DFT results

DFT-HSE06 gives ScBi<sub>2</sub>S<sub>4</sub>Br (space group C2/m) a calculated band gap of 2.6 eV.